| formula | method | remark | thermochemical threshold energy at 0 K [eV] |
|---|---|---|---|
| dissociative electron capture by gaseous MoCl2Br2 to give MoClBr2 + Cl⁻ | CCSD(T)//ωB97X-D3(BJ) | not checked against measurements; some of this molecule's thresholds have a large triples correction | -0.14 |